Calculated properties

Formula; Space group; Method; Result
La3Ga2AlCr2O12; P1; Boltzmann equation in r2SCAN; "off-diagonal share of the lattice thermal conductivity at 300 K from r2SCAN Boltzmann transport 14.67 %; mean relative phonon linewidth at 300 K (BTE, r2SCAN) 2.35 %"
AgYO2; P21/c; Boltzmann equation in r2SCAN; "off-diagonal share of the lattice thermal conductivity at 300 K from r2SCAN Boltzmann transport 11.41 %; r2SCAN Boltzmann-transport lattice thermal conductivity anisotropy (highest/lowest direction) at 300 K 1.68; lattice thermal conductivity along the least conductive direction at 300 K (BTE, r2SCAN) 2.59 W/(m·K); mean relative phonon linewidth at 300 K (BTE, r2SCAN) 2.97 %; average κL at 300 K (BTE, r2SCAN) 3.74 W/(m·K)"
Ga2AgSi2As5; P21; Boltzmann equation in r2SCAN; "off-diagonal share of the lattice thermal conductivity at 300 K from r2SCAN Boltzmann transport 1.27 %; r2SCAN Boltzmann-transport lattice thermal conductivity anisotropy (highest/lowest direction) at 300 K 1.24; lattice thermal conductivity along the least conductive direction at 300 K (BTE, r2SCAN) 7.93 W/(m·K); mean relative phonon linewidth at 300 K (BTE, r2SCAN) 0.74 %; average κL at 300 K (BTE, r2SCAN) 8.59 W/(m·K); mean phonon thermal conductivity κph at 300 K and 50 nm grain size calculated with the r2SCAN functional 2.1 W/(m·K)"
Mn3GeO8; Pm; Boltzmann equation in r2SCAN; "off-diagonal share of the lattice thermal conductivity at 300 K from r2SCAN Boltzmann transport 0.57 %; mean relative phonon linewidth at 300 K (BTE, r2SCAN) 0.65 %"
ScAgTe2; P-421m; Boltzmann equation in r2SCAN; "off-diagonal share of the lattice thermal conductivity at 300 K from r2SCAN Boltzmann transport 13.21 %; r2SCAN Boltzmann-transport lattice thermal conductivity anisotropy (highest/lowest direction) at 300 K 1.08; lattice thermal conductivity along the least conductive direction at 300 K (BTE, r2SCAN) 1.02 W/(m·K); mean relative phonon linewidth at 300 K (BTE, r2SCAN) 4.48 %; average κL at 300 K (BTE, r2SCAN) 1.08 W/(m·K)"
RhSnSbO6; Pc; Boltzmann equation in r2SCAN; "off-diagonal share of the lattice thermal conductivity at 300 K from r2SCAN Boltzmann transport 1.59 %; r2SCAN Boltzmann-transport lattice thermal conductivity anisotropy (highest/lowest direction) at 300 K 1.18; r2SCAN phonon thermal conductivity κph in the direction of poorest heat conduction at 300 K 20.9 W/(m·K); mean relative phonon linewidth at 300 K (BTE, r2SCAN) 0.58 %; average κL at 300 K (BTE, r2SCAN) 23.32 W/(m·K)"
Zr4O5N2; I4cm; Boltzmann equation in r2SCAN; "off-diagonal share of the lattice thermal conductivity at 300 K from r2SCAN Boltzmann transport 16.40 %; r2SCAN Boltzmann-transport lattice thermal conductivity anisotropy (highest/lowest direction) at 300 K 1.08; r2SCAN phonon thermal conductivity κph in the direction of poorest heat conduction at 300 K 6.60 W/(m·K); mean relative phonon linewidth at 300 K (BTE, r2SCAN) 2.70 %; average κL at 300 K (BTE, r2SCAN) 6.75 W/(m·K)"
SnAl2GaKP4; P3m1; Boltzmann equation in r2SCAN+rVV10; "off-diagonal share of the lattice thermal conductivity at 300 K from r2SCAN Boltzmann transport 0.67 %; ratio of the largest to the smallest principal lattice thermal conductivity at 300 K in r2SCAN with van der Waals interactions 6.3; minimum over directions of the lattice thermal conductivity (LTC) at 300 K using r²SCAN with a dispersion correction 2.11 W/(m·K); mean fractional phonon linewidth ⟨Γ/ω⟩ at T = 300 K from vdW-corrected r²SCAN 0.6 %; average κL at 300 K (BTE, r2SCAN) 9.64 W/(m·K)"
Sn3Zn2O8; C2/m; Boltzmann equation in r2SCAN; "off-diagonal share of the lattice thermal conductivity at 300 K from r2SCAN Boltzmann transport 1.33 %; r2SCAN Boltzmann-transport lattice thermal conductivity anisotropy (highest/lowest direction) at 300 K 2.34; lattice thermal conductivity along the least conductive direction at 300 K (BTE, r2SCAN) 10.28 W/(m·K); mean relative phonon linewidth at 300 K (BTE, r2SCAN) 1.22 %; average κL at 300 K (BTE, r2SCAN) 18.62 W/(m·K)"
stannite-type CZGS; -; Boltzmann equation in r2SCAN; "off-diagonal share of the lattice thermal conductivity at 300 K from r2SCAN Boltzmann transport 1.77 %; r2SCAN Boltzmann-transport lattice thermal conductivity anisotropy (highest/lowest direction) at 300 K 1.15; lattice thermal conductivity along the least conductive direction at 300 K (BTE, r2SCAN) 8.49 W/(m·K); mean relative phonon linewidth at 300 K (BTE, r2SCAN) 2.40 %; average κL at 300 K (BTE, r2SCAN) 9.33 W/(m·K)"
RbSb2O8P; C2/c; Boltzmann equation in r2SCAN; "off-diagonal share of the lattice thermal conductivity at 300 K from r2SCAN Boltzmann transport 16.00 %; mean relative phonon linewidth at 300 K (BTE, r2SCAN) 1.40 %"
BeSiP2; I-42d; Boltzmann equation in r2SCAN; "off-diagonal share of the lattice thermal conductivity at 300 K from r2SCAN Boltzmann transport 0.00 %; r2SCAN Boltzmann-transport lattice thermal conductivity anisotropy (highest/lowest direction) at 300 K 1.06; lattice thermal conductivity along the least conductive direction at 300 K (BTE, r2SCAN) 124.00 W/(m·K); mean relative phonon linewidth at 300 K (BTE, r2SCAN) 0.20 %; mean phonon thermal conductivity at 300 K calculated with the r2SCAN functional 126.34 W/(m·K)"